Computed values

At the LAK on r2SCAN geometries level, a Zn atom (bonded to 5 O; 2.81 Å from the defect) at an O vacancy holding one H (charge -1; as H on metal; the missing O was bonded to 1 In and 3 Zn; nearest metals Zn at 1.6 Å, Zn at 1.8 Å, In at 2.0 Å, Zn at 2.2 Å and Zn at 3.1 Å) in amorphous In-Ga-Zn oxide (In:Ga:Zn = 5:1:6) (remark: such values missed their lab check; a learned potential made the glass; it may ionize in a larger cell; metals trap two of the electrons, and in HSE06 such forms are almost never as stable as charge +1) shows a quadrupole coupling C_Q of ⁶⁷Zn of 29.0 MHz.

At the DFT-r2SCAN level, a Zn atom (bonded to 4 O; 3.89 Å from the defect) at interstitial H (charge +1; as a hydroxyl; nearest metals Zn at 2.4 Å, Ga at 2.5 Å, Ga at 2.6 Å, In at 2.8 Å and In at 3.0 Å) in InGaZnO<sub>4</sub> in a low-density amorphous state at 4.75 g/cm³ (remark: such values missed their lab check; a learned potential made the glass; includes a lasting rearrangement of the glass) shows a quadrupole coupling C_Q of ⁶⁷Zn of -26.4 MHz and a field-gradient asymmetry η of 0.43.